At the PBEsol level, Ti3In in Imm2 shows an average bond length from In to its 12 closest atoms of 2.919 Å.